First-principles data

formula	space group	case	theory	magnetic moment [μB per atom]
tetragonal manganese indium germanide (Mn2InGe)	P4/mmm, No. 123	-	WC	0.9
Mn2CdZnO4	I-42m	on the lattice of Mg2CdZnO4	GGA-PBEsol	1.2